AgInSO in P2/m; PBEsol; average bond length from O to its 4 closest atoms: 2.323 Å; average bond length from S to its 4 closest atoms: 2.560 Å